- Al5Sb3Se3 in Pmm2, no. 25: PET-MAD-S 1.6 (machine-learned potential) (remark: without LO-TO splitting) ω_max(Γ) 405 cm⁻¹
- PtSi4C4Sn in P3m1, no. 156: DFT-PBEsol lowest ω_opt(Γ) (< 0 if imaginary) 49.53 cm⁻¹
- CaGa2Sb2O7 in R32, no. 155: DFT-PBEsol calculated band gap 3.07 eV
- TiNb2N3 in Cm: PET-OMAD-S (machine-learned potential) modulus of rigidity (Hill average) 182.8 GPa, E_Hill 451.9 GPa, Voigt-Reuss-Hill Poisson ratio ν_VRH 0.236, polycrystalline longitudinal sound velocity 8.437 km/s, aggregate shear-wave velocity V_S 4.960 km/s, elastic Debye temperature θ_D 753.1 K
- Hf2Ta2CN2 in Imm2, no. 44: r2SCAN+SOC density of states within about 0.2 eV of the Fermi energy 0.326 states/eV per atom
- Be2PbS3 in P-3m1: DFT-HSE06 calculated band gap 0.00 eV
- TaPd2Ni in P4/mmm, -3.6% biaxial strain in the (001) plane: vdW-DF2 average volume per atom 15.4 A^3/atom
- LuMo5 in P4/mmm, no. 123, +1% uniaxial strain parallel to [100]: DFT-PBEsol lowest ω_opt(Γ) (< 0 if imaginary) 70.31 cm⁻¹
- Pb3SeTe2 in Immm, no. 71, under biaxial strain of +1% in the (001) plane: SevenNet-l3i5 (machine-learned potential) strain energy 1.488 meV/atom, average in-plane normal stress (+ tensile, − compressive) 0.702 GPa
- Nb3B4 in Immm, no. 71, under biaxial strain of -2.4% in the (100) plane: HISS (remark: without LO-TO splitting) ω_max(Γ) 870 cm⁻¹
- Ca4AsS2Cl in I4/mmm: PET-MAD-S 1.6 (machine-learned potential) (remark: without LO-TO splitting) ω_max(Γ) 233 cm⁻¹
- RhBiS in P213, no. 198: DFT-PBEsol heat of formation -0.47 eV per atom